DFT results

With DFT-HSE06, we obtain for a P substitutional on Se in a sheet of hafnium diselenide (under -0.8% of biaxial strain in its plane, 7.14% P) a calculated gap between filled and empty levels of 0.000 eV.

Calculations on tetragonal CaMgH₄ (space group I4₁md) with DFT-PBEsol (remark: doubtful: the cell and its end members may not have kept one structure) yield an energy of mixing from MgH2 and CaH2 in the P42/mnm structure of 16.64 meV/atom.

Calculations on GeBi4Te7 (space group P-3m1) with PBE0@PBE yield a calculated widest gap near the Fermi level of 1.204 eV and a calculated gap between filled and empty levels of 1.204 eV. Measurements on GeBi4Te7 (P-3m1) find a band gap of 0.21 eV (electrical resistivity).

With MACE-MPA-0 (machine-learned potential), we obtain for the tetragonal Hf₅CN₄ (0 0 1) surface (space group I4/m) (6.8 Å film) a surface energy of 1.54 J/m2.

Calculations on a Se substitutional on As (next to 1 Be and 3 Ge) in rhombohedral BeGeAs₂ (space group R3m) (1 in 14) with DFT (LDA) yield a density of states within about 0.4 eV of the Fermi level of 0.125 states/eV per atom.

Calculations on the rhombohedral CoNiGe₂Si₂ (112̄0) surface (space group R3m) (7.8 Å film) with DFT-PBE yield a work function of 4.83 eV.

With DFT-r2SCAN, we obtain for a neutral Ge vacancy (next to 2 Cr, 5 Ge and 3 Mo) in MoCr2Ge6 (space group C222) (36-atom cell, from the pure elements) (remark: doubtful: it includes the strain energy of another functional's geometry) a formation energy of -1.02 eV.

Calculations on the monoclinic CoNiAl₂ (0 0 1) surface (space group P2₁) (13.7 Å film) with DFT-PBEsol yield a work function of 4.52 eV.

Calculations on a freestanding sheet of orthorhombic Ge₂NCl (space group Pmn2₁) (1 layer) with DFT-PBE yield an ionization potential of 5.29 eV.

Calculations on the tetragonal Au₃Cu (1 1 0) surface (space group P4/mmm) (4.1 Å film) with rev-vdW-DF2 yield a work function of 5.52 eV.

Calculations on orthorhombic Fe₂Cu₄PtNi (space group Amm2) with DFT-r2SCAN yield a mean distance from Cu to its 12 nearest neighbours of 2.587 Å.

With PW91, we obtain for the (110) surface of InLiO (space group P4/mmm) (10.7 Å film) (remark: doubtful: it includes the strain energy of another functional's geometry) a surface energy of 0.38 J/m2.

Calculations on the hexagonal NaSrP (101̄0) surface (space group P6̄2m) (13.3 Å film) with DFT-PBE yield a calculated band gap of 0.57 eV.

With DFT-PBEsol, we obtain for the hexagonal ScZn₂Te₃H (112̄0) surface (space group P6̄m2) (9.7 Å film) a surface energy of 0.33 J/m2.

With RPBE, we obtain for Be3ZnSTeSe2 (space group Cm) (remark: doubtful) a bulk modulus of 100 GPa.

Calculations on a neutral S vacancy (site 4 of 7) in W2Mo2SeS7 (space group Cm) (24-atom cell, from the pure elements) with DFT-PBE (remark: doubtful: it includes the strain energy of another functional's geometry) yield a formation energy of 3.10 eV.